When AlRhF8 (space group C2/m) is calculated with r²SCAN, the largest local moment is 0.89 μ_B, the magnetisation μ0M is 0.00 T and the ferromagnetic stabilization energy relative to the lowest competing magnetic order is -2 meV per magnetic atom.
When TiNiH (space group Pmma) is calculated with r²SCAN, the largest local moment is 0.37 μ_B, the magnetisation μ0M is 0.37 T, the abs((N_↑ − N_↓)/(N_↑ + N_↓)) at EF is 28 % and the ferromagnetic stabilization energy relative to the lowest competing magnetic order is 20 meV per magnetic atom.